{"compound": "C4GeSi3", "space_group": "R3m", "system": "under 10 GPa pressure", "method": "PBEsol", "remark": "doubtful: the k-mesh, or the interpolation on it, may be too coarse", "density of electronic states g(E) within roughly 0.2 eV on either side of the Fermi level [states/eV per atom]": 0.096}
{"compound": "Ga2GeMgN4", "space_group": "Pmm2", "system": "+1% equibiaxial strain in (001)", "method": "PBEsol", "remark": "without LO-TO splitting", "top zone-centre optical mode [cm-1]": 749}
{"compound": "GeO4Si", "space_group": "C2", "system": "[100] axis strained uniaxially by -1.2%", "method": "PBE", "d_max from O to its first coordination shell [Å]": 1.769, "average lateral strain [%]": 0.212}
{"compound": "InGa3Se3S", "space_group": "P3m1", "system": "-2.4% biaxial strain in the (0001) plane", "method": "LDA", "direction-averaged hole mass mh (harmonic mean) [mₑ]": 0.256}